According to r2SCAN+SOC, a (100) slab of orthorhombic ordered Mg0.75Zn0.25Ga (Immm, #71) (4.5-Å-thick slab) has a work function φ of 3.44 eV.
At the DFT (r2SCAN) level, the (100) surface of Mg2YIn3 (Cmmm) (4.5 Å film) shows a work function φ of 3.61 eV.
According to DFT (PBEsol), a (100) slab of tetragonal Pu2Rh2In (P4/mbm, #127) (3.7-Å-thick slab) has a work function φ of 3.16 eV.
At the HISS level, a (101) slab of tetragonal La3Zn2 (I4/mmm, #139) (7.3-Å-thick slab) shows a work function φ of 2.98 eV.